First-principles data

According to LAK on r2SCAN geometries, an O atom (neighbours Ga at 1.80 Å (which has 4 O), In at 2.16 Å (5 O), In at 2.18 Å (6 O); 3.27 Å from the defect) at an O vacancy (charge +1; the missing O was bonded to 3 In and 1 Zn; nearest metals Zn at 1.9 Å, In at 2.1 Å, In at 2.2 Å, In at 2.8 Å and Zn at 3.0 Å) in amorphous InGaZnO_x (In/Ga/Zn molar ratio 5/1/3) (remark: not checked against measurements; a learned potential made the glass; it may ionize in a larger cell; this form is never the stable one in HSE06) has an isotropic hyperfine interaction constant of the ¹⁷O nucleus of -61.6 MHz, a ¹⁷O HFC tensor principal value of least magnitude of -54.6 MHz, a principal value of A(¹⁷O) with the second-largest magnitude of -54.9 MHz and a ¹⁷O HFC tensor principal value of greatest magnitude of -75.4 MHz.